transition-state theory on optB88-vdW//r2SCAN+rVV10 run on pristine Cu(111), reaction Ru(acac)3 → Ru(acac)2* + acac* (Ru(acac)3 = tris(acetylacetonato)ruthenium), 1.48 nm² cell, gas at 10 Pa (remark: r2SCAN+rVV10 missed its lab check on sticking probabilities; a lower, reacted state exists; the product can fall back, so it assumes a further step that takes 1 s; the saddle may be that of another motion) finished: lg(r_net / s⁻¹) per site, competing pathways excluded, T = 150 °C = -1.9, lg(r_net / s⁻¹) per site, competing pathways excluded, T = 250 °C = -4.4, lg(r_net / s⁻¹) per site, competing pathways excluded, T = 350 °C = -6.1, lg(r_net / s⁻¹) per site, competing pathways excluded, T = 450 °C = -7.2
transition-state theory on optB88-vdW//r2SCAN+rVV10 run on pristine Mo(110), reaction MoO2Cl2 → MoOCl2* + O* at a full inhibitor layer of butanethiol (bound by BuSH → C4H9S* + ½ H2; 5.9 per nm²), less one molecule per cell,, 1.54 nm² cell, gas at 10 Pa (remark: not checked against measurements; from a constrained structure, not a true saddle; its electronic state is in doubt; the adsorbed precursor is ionized, so this holds only at about one per cell; the top may be a constrained point on the way into the layer; with estimated vibrations) finished: lg(r_net / s⁻¹) per site, competing pathways excluded, T = 250 °C = 4.2, lg(r_net / s⁻¹) per site, competing pathways excluded, T = 400 °C = 4.0, lg(r_net / s⁻¹) per site, competing pathways excluded, T = 550 °C = 3.5